Computed values

At the MACE-MPA-0 (machine-learned potential) level, Ge3SnI8 (P3m1) (remark: doubtful: it includes the strain energy of another functional's geometry) shows a heat of formation of -0.54 eV per atom. According to PBE, rhombohedral TiHfCN (No. 160) has a heat of formation of -1.36 eV per atom.